{"compound": "monoclinic intermetallic Ni3AgSn2Bi", "space_group": "No. 8", "system": "(010) facet, 6.3 Å thick film", "method": "PBEsol", "work function [eV]": 4.4}